formula & symmetry & theory & bulk modulus K [GPa] \\
\hline
Zr3TeSe2 & P-62m & DFT (r2SCAN) & 116 \\
Y$_2$IrAlH$_{12}$ & I$\bar{4}$2d & DFT (r2SCAN) & 62 \\